First-principles data

MnPdO4 [C2/m, no. 12]; r2SCAN+U+rVV10; ∂E_g/∂p: -36.4 meV/GPa; theoretical dE_g/d ln V: 1.61 eV; theoretical V(∂E_g^dir/∂V): 1.11 eV; logarithmic volume derivative of the magnetic moment: 0.13; B: 44.3 GPa
AgWO4 [P2/c, no. 13]; DFT (r2SCAN); ∂E_g/∂p: -4.6 meV/GPa; theoretical dE_g/d ln V: 0.46 eV; theoretical V(∂E_g^dir/∂V): 1.03 eV; logarithmic volume derivative of the magnetic moment: -0.10; B: 98.6 GPa
LaTiNbO6 [P-31c, no. 163]; DFT (r2SCAN); ∂E_g/∂p: 5.6 meV/GPa; theoretical dE_g/d ln V: -0.79 eV; theoretical V(∂E_g^dir/∂V): -1.14 eV; B: 141 GPa
β-germanium diselenide [P21/c, no. 14]; r2SCAN+rVV10; ∂E_g/∂p: 9.4 meV/GPa; theoretical dE_g/d ln V: -0.12 eV; theoretical V(∂E_g^dir/∂V): -0.14 eV; B: 12.6 GPa
W2OF8 [P1, no. 1]; r2SCAN+U+rVV10; ∂E_g/∂p: -45.7 meV/GPa; theoretical dE_g/d ln V: 0.97 eV; theoretical V(∂E_g^dir/∂V): 0.69 eV; logarithmic volume derivative of the magnetic moment: 0.06; B: 21.3 GPa
BiNiB3O7 [Aem2, no. 39]; r2SCAN+U; ∂E_g/∂p: -40.3 meV/GPa; theoretical dE_g/d ln V: 6.46 eV; theoretical V(∂E_g^dir/∂V): 6.55 eV; logarithmic volume derivative of the magnetic moment: 0.01; B: 160 GPa
Cd5OS4 [I-4m2, no. 119]; DFT (r2SCAN); ∂E_g/∂p: 42.6 meV/GPa; theoretical dE_g/d ln V: -2.82 eV; theoretical V(∂E_g^dir/∂V): -2.82 eV; B: 66.1 GPa
TmNbO4 (thulium niobate) [C2/c, no. 15]; DFT (r2SCAN) (remark: 4f levels left out); ∂E_g/∂p: -1.9 meV/GPa; theoretical dE_g/d ln V: 0.31 eV; theoretical V(∂E_g^dir/∂V): -0.95 eV; B: 162 GPa
Ba2Cu(BO3)2 [C2/m]; DFT (r2SCAN); ∂E_g/∂p: 11.8 meV/GPa; theoretical dE_g/d ln V: -0.66 eV; theoretical V(∂E_g^dir/∂V): -0.59 eV; logarithmic volume derivative of the magnetic moment: -0.02; B: 56.2 GPa
Ba2SrCr2O6 [I4/mmm]; r2SCAN+U; ∂E_g/∂p: -36.0 meV/GPa; theoretical dE_g/d ln V: 4.04 eV; theoretical V(∂E_g^dir/∂V): 4.04 eV; logarithmic volume derivative of the magnetic moment: 0.13; B: 112 GPa
Sc2CrTeO8 [Cmmm, no. 65]; DFT (r2SCAN); ∂E_g/∂p: 0.5 meV/GPa; theoretical dE_g/d ln V: -0.10 eV; theoretical V(∂E_g^dir/∂V): -0.19 eV; logarithmic volume derivative of the magnetic moment: 0.58; B: 192 GPa
C8H5F [P21, no. 4]; r2SCAN+rVV10; ∂E_g/∂p: -150 meV/GPa; theoretical dE_g/d ln V: 1.49 eV; theoretical V(∂E_g^dir/∂V): 1.08 eV; B: 9.9 GPa
CuNi9O10 [P-1]; r2SCAN+U; ∂E_g/∂p: -4.9 meV/GPa; theoretical dE_g/d ln V: 1.03 eV; logarithmic volume derivative of the magnetic moment: 0.15; B: 208 GPa
LiFePtO4 [Imma]; r2SCAN+U; ∂E_g/∂p: -1.8 meV/GPa; theoretical dE_g/d ln V: 0.21 eV; theoretical V(∂E_g^dir/∂V): 0.16 eV; logarithmic volume derivative of the magnetic moment: 0.01; B: 120 GPa
ZnCoPdO4 [Imma, no. 74]; r2SCAN+U; ∂E_g/∂p: -1.9 meV/GPa; theoretical dE_g/d ln V: 0.32 eV; theoretical V(∂E_g^dir/∂V): 1.11 eV; logarithmic volume derivative of the magnetic moment: 0.00; B: 169 GPa
HfGeMoO6 [P42nm, no. 102]; r2SCAN+U; ∂E_g/∂p: 0.9 meV/GPa; theoretical dE_g/d ln V: -0.21 eV; theoretical V(∂E_g^dir/∂V): -0.32 eV; logarithmic volume derivative of the magnetic moment: 0.23; B: 241 GPa
Ba2Co2ClF7 [P21/m, no. 11]; r2SCAN+U; ∂E_g/∂p: -22.2 meV/GPa; theoretical dE_g/d ln V: 1.40 eV; theoretical V(∂E_g^dir/∂V): 1.04 eV; logarithmic volume derivative of the magnetic moment: 0.02; B: 63.2 GPa
CaPd2F6 [C2/c, no. 15]; DFT (r2SCAN); ∂E_g/∂p: -44.0 meV/GPa; theoretical dE_g/d ln V: 1.42 eV; theoretical V(∂E_g^dir/∂V): 1.30 eV; B: 32.2 GPa
wurtzite-stannite Cu2MgSiS4; DFT (r2SCAN); ∂E_g/∂p: 66.7 meV/GPa; theoretical dE_g/d ln V: -5.33 eV; theoretical V(∂E_g^dir/∂V): -5.33 eV; B: 79.9 GPa
CsBiO2 [C2/c, no. 15]; DFT (r2SCAN); ∂E_g/∂p: -23.8 meV/GPa; theoretical dE_g/d ln V: 0.45 eV; theoretical V(∂E_g^dir/∂V): 0.48 eV; B: 19.1 GPa
Ba5Zr2N6 [P-1, no. 2]; DFT (r2SCAN); ∂E_g/∂p: 58.8 meV/GPa; theoretical dE_g/d ln V: -3.49 eV; theoretical V(∂E_g^dir/∂V): -3.69 eV; B: 59.4 GPa
NiGa2TeO6 [C2/c]; r2SCAN+U; ∂E_g/∂p: 12.2 meV/GPa; theoretical dE_g/d ln V: -1.35 eV; theoretical V(∂E_g^dir/∂V): -2.05 eV; logarithmic volume derivative of the magnetic moment: 0.00; B: 110 GPa
RbDyO2 [R-3m, no. 166]; DFT (r2SCAN) (remark: 4f levels left out); ∂E_g/∂p: 8.9 meV/GPa; theoretical dE_g/d ln V: -0.78 eV; theoretical V(∂E_g^dir/∂V): -0.12 eV; B: 88.6 GPa
C10H6N2O4 [P-1, no. 2]; r2SCAN+rVV10; ∂E_g/∂p: -111 meV/GPa; theoretical dE_g/d ln V: 1.23 eV; theoretical V(∂E_g^dir/∂V): 0.74 eV; B: 11.0 GPa
InGaSe3 [Cc, no. 9]; r2SCAN+rVV10; ∂E_g/∂p: 14.1 meV/GPa; theoretical dE_g/d ln V: -0.47 eV; theoretical V(∂E_g^dir/∂V): -0.47 eV; B: 33.4 GPa
Mn2SnS4 [Cmmm, no. 65]; DFT (r2SCAN); ∂E_g/∂p: -65.8 meV/GPa; theoretical dE_g/d ln V: 3.84 eV; theoretical V(∂E_g^dir/∂V): 3.85 eV; logarithmic volume derivative of the magnetic moment: 0.21; B: 58.4 GPa
AlCr3VS8 [R3m, no. 160]; DFT (r2SCAN); ∂E_g/∂p: -9.8 meV/GPa; theoretical dE_g/d ln V: 0.67 eV; theoretical V(∂E_g^dir/∂V): 0.67 eV; logarithmic volume derivative of the magnetic moment: 0.45; B: 68.3 GPa
Bi4O5Br2 [P21, no. 4]; DFT (r2SCAN); ∂E_g/∂p: -25.9 meV/GPa; theoretical dE_g/d ln V: 0.90 eV; theoretical V(∂E_g^dir/∂V): 0.00 eV; B: 34.8 GPa
Sr3AlN3 [P21/c, no. 14]; DFT (r2SCAN); ∂E_g/∂p: 69.9 meV/GPa; theoretical dE_g/d ln V: -5.98 eV; theoretical V(∂E_g^dir/∂V): -6.43 eV; B: 85.4 GPa
MgVO(AsO4) [P212121, no. 19]; DFT (r2SCAN); ∂E_g/∂p: -17.6 meV/GPa; theoretical dE_g/d ln V: 1.07 eV; theoretical V(∂E_g^dir/∂V): 1.10 eV; logarithmic volume derivative of the magnetic moment: 0.22; B: 61.0 GPa
Be2GeSiAs4 [I-4]; DFT (r2SCAN); ∂E_g/∂p: -16.5 meV/GPa; theoretical dE_g/d ln V: 1.33 eV; theoretical V(∂E_g^dir/∂V): 2.09 eV; B: 80.4 GPa
Ag2Ga2SeS3 [C2, no. 5]; DFT (r2SCAN); ∂E_g/∂p: 49.0 meV/GPa; theoretical dE_g/d ln V: -3.18 eV; theoretical V(∂E_g^dir/∂V): -3.18 eV; B: 64.9 GPa